Formula & Symmetry & System & Functional & Remark & Result \\
\hline
PbZnF$_{6}$ & R-3 & - & HSE & - & calculated direct band gap 4.13 eV; calculated band gap including spin-orbit coupling 4.14 eV \\
ordered CuAlTe$_{0.5}$S$_{1.5}$ & C2 & point defect $\mathrm{C_{i}}$ & r²SCAN, against HSE06's band edges & - & donor ionization energy 2.23 eV; acceptor energy level E$_{A}$ measured from the top of the valence band 1.78 eV; energy separation between the deepest defect level and the nearest band edge 0.59 eV \\
Cu$_{2}$NiSiO$_{5}$ & C2/m & gap: HSE06, wavelength: 589, thickness: 500 & r²SCAN+U with independent particles and HSE06's gap, where absorption reaches 1 per μm & by direct transitions alone, 0.06 eV above the indirect gap & photon energy at which the absorption coefficient reaches 1 μm⁻¹ 3.60 eV \\
SrMg$_{3}$Cd$_{12}$Te$_{16}$ & I-43m & - & HSEsol & - & calculated band gap including spin-orbit coupling 1.58 eV; density 5.32 g/cm³; energy relative to the most stable decomposition products 36 meV/atom \\
MgIn$_{2}$SnAs$_{4}$ & I-42m & vanadium incorporated on the In sublattice & r²SCAN+rVV10, against HSE06's band edges & - & donor ionization energy 0.90 eV; energy separation between the deepest defect level and the nearest band edge 0.01 eV \\
AgZn$_{2}$InS$_{4}$ & I-4 & (101) slab & r²SCAN & - & surface energy σ 0.67 J/m² \\
Zr$_{15}$MoO$_{32}$ & P1 & - & HSE & - & calculated VBM–CBM gap 3.15 eV \\
Mn$_{4}$Fe$_{3}$Al & Immm & (010) slab & r²SCAN & - & surface energy σ 2.10 J/m² \\
MgZnSe2 & Pmn21 & - & r²SCAN & - & elastic shear modulus 23 GPa; modulus of elasticity 60 GPa \\
YFeAl4 & P21/m & - & r²SCAN & - & density 4.02 g/cm³; atomization energy per atom 4.20 eV per atom; density of states at the Fermi level 0.327 per eV per atom \\
YIr$_{2}$P & Pnma & - & r²SCAN & - & ΔH$_{f}$ -0.92 eV per atom \\
Y$_{2}$Co$_{2}$Ge$_{2}$C & C2/m & - & r²SCAN & - & net magnetic moment μ 0.00 Bohr magnetons per atom \\
Co2CrIn & Fm-3m & - & r²SCAN & - & bulk modulus K 129 GPa \\
La2SnTe & R-3m & (10-17) surface & r²SCAN+rVV10 & - & work function Φ 3.80 eV \\
Tl$_{3}$AsSe$_{4}$ & Pnma & - & a fit to the RPA's screening (on r²SCAN's bands) & - & inverse range of the dielectric screening 1.15 Å⁻¹ \\
Ca$_{16}$Mg$_{7}$WBi$_{16}$ & P1 & - & r²SCAN+rVV10 & - & density 5.87 g/cm³; energy relative to the most stable decomposition products 93 meV/atom; atomization energy per atom 3.22 eV per atom \\
ThFe2Al & Pmma & - & r²SCAN & - & density 8.47 g/cm³; energy relative to the most stable decomposition products 0 meV/atom; atomization energy per atom 4.91 eV per atom; density of states at the Fermi level 0.58 per eV per atom \\
HoCuW$_{2}$O$_{8}$ & P2/c & - & r²SCAN & - & r2SCAN high-frequency relative permittivity 6.29 \\
Pd$_{5}$Au$_{2}$Sb & I4/mmm & (001) slab & r²SCAN & - & r2SCAN-calculated adsorption energy E$_{ads}$ for CO -1.77 eV \\
Na$_{2}$SrSnSe$_{4}$ & I-42m & - & HSE06+D3 & - & calculated direct band gap 2.99 eV; calculated band gap including spin-orbit coupling 2.85 eV; density 4.36 g/cm³; energy relative to the most stable decomposition products 58 meV/atom \\
TaNbSe & P4/nmm & - & r²SCAN+D4 & - & bulk modulus K 77 GPa \\
TbBiSe$_{3}$ & R3m & - & HSE & 4f levels left out & calculated VBM–CBM gap 1.63 eV \\
Ti$_{4}$C$_{3}$N & Pm-3m & point defect $\mathrm{F_{i}}$ & r²SCAN & - & change in total cell magnetisation on addition of one fluorine atom 0.00 μB \\
MgHgTe2 & R3m & interstitial Zn & the study of a defect (r²SCAN+rVV10, against HSE06's band edges) & - & defect formation energy at mid-gap under the most favorable growth conditions 0.95 eV; formation energy of the interstitial with the Fermi level at midgap, referenced to the pure element 0.20 eV \\